Simulation summary

crystal & space group & functional & near-Fermi-level density of states (DOS, window half-width ≈ 0.2 eV) [states/eV per atom] \\
\hline
Ni2AgIr4 & Imm2, #44 & DFT-PBEsol & 1.172 \\
TaPd5Si & P4/mmm, #123 & r²SCAN+D3(BJ)-ATM & 0.681 \\